## Li3RhO4 in #65
HSE06 results
magnetic moment per atom: 0.00 μ_B/atom

## CoRh2Ir in #119
SCAN results
magnetic moment per atom: 0.62 μ_B/atom

## TiSTe in P-6m2, at 6 GPa
r2SCAN results
magnetic moment per atom: 0.04 μ_B/atom

## CoRh3Fe2Ga2 in #69
HISS results
magnetic moment per atom: 1.25 μ_B/atom